crystal	symmetry	theory	remark	formation energy from the elements [eV atom⁻¹]
WS₃ (tungsten trisulfide)	Pm3̄m, #221	r2SCAN meta-GGA	doubtful: it includes the strain energy of another functional's geometry	0.0
HfZr3O8	P1	DFT (PBEsol)	doubtful: it includes the strain energy of another functional's geometry	-3.6
Sn2MgO3	P4/nmm	rev-vdW-DF2	-	-1.8
PbTi₂ZrO₆	R32, #155	SevenNet-0 (machine-learned potential)	-	-2.5